Calculated properties

Calculations on ZrRu2Zn in Fm-3m with r²SCAN+rVV10 yield a mean absorption of a small sphere in water from 700 to 1350 nm of 5.1 μm² per μm³ and a mean absorption of a small sphere in water from 400 to 700 nm of 13.9 μm² per μm³. Calculations on ScGeSi in Cmcm (wavelength: 633, thickness: 10) with PBEsol yield a mean absorption of a small sphere in water from 700 to 1350 nm of 4.6 μm² per μm³ and a mean ε2 of the transitions between bands from 800 to 2500 nm of 40.1. Calculations on Sr₂Pt₂Cd in Immm with r²SCAN yield a mean absorption of a small sphere in water from 700 to 1350 nm of 10.0 μm² per μm³ and a mean absorption of a small sphere in water from 400 to 700 nm of 21.1 μm² per μm³. With r²SCAN, we obtain for YRu₃B₂ in P6/mmm a mean absorption of a small sphere in water from 700 to 1350 nm of 4.6 μm² per μm³ and a mean absorption of a small sphere in water from 400 to 700 nm of 16.8 μm² per μm³. Calculations on ZrMoP2 in Imm2 with r²SCAN yield a mean absorption of a small sphere in water from 700 to 1350 nm of 3.5 μm² per μm³ and a mean absorption of a small sphere in water from 400 to 700 nm of 10.1 μm² per μm³. Calculations on LiPt₆Sb in Fm3̄m with r²SCAN yield a mean absorption of a small sphere in water from 700 to 1350 nm of 3.9 μm² per μm³ and a mean absorption of a small sphere in water from 400 to 700 nm of 11.4 μm² per μm³. Calculations on RhSb in Pnma with r²SCAN+rVV10 yield a mean absorption of a small sphere in water from 700 to 1350 nm of 5.2 μm² per μm³ and a mean absorption of a small sphere in water from 400 to 700 nm of 12.9 μm² per μm³. Calculations on Li₂NiGe in F4̄3m with r²SCAN yield a mean absorption of a small sphere in water from 700 to 1350 nm of 5.3 μm² per μm³ and a mean absorption of a small sphere in water from 400 to 700 nm of 36.6 μm² per μm³. With r²SCAN+rVV10, we obtain for ScAuSi in P6̄m2 a mean absorption of a small sphere in water from 700 to 1350 nm of 3.0 μm² per μm³ and a mean absorption of a small sphere in water from 400 to 700 nm of 11.5 μm² per μm³. Calculations on MnP-type PdSi with r²SCAN yield a mean absorption of a small sphere in water from 700 to 1350 nm of 8.3 μm² per μm³ and a mean absorption of a small sphere in water from 400 to 700 nm of 13.8 μm² per μm³. Calculations on YPdGa₂ in Cmcm with r²SCAN yield a mean absorption of a small sphere in water from 700 to 1350 nm of 5.7 μm² per μm³ and a mean absorption of a small sphere in water from 400 to 700 nm of 17.7 μm² per μm³. Calculations on BaRhSn₃ in I4mm with r²SCAN yield a mean absorption of a small sphere in water from 700 to 1350 nm of 5.7 μm² per μm³ and a mean absorption of a small sphere in water from 400 to 700 nm of 18.1 μm² per μm³.